First-principles data

| Formula | Symmetry | Method | Average distance from the K site to its 4 nearest neighbors [Å] |
|---|---|---|---|
| monoclinic CdKCsO2 | C2/m, no. 12 | DFT (r2SCAN) | 2.659 |
| monoclinic GaKSSe | C2/m, no. 12 | r2SCAN+rVV10 | 3.237 |
| K5CuO4 | C2/m | DFT (r2SCAN) | 2.655 |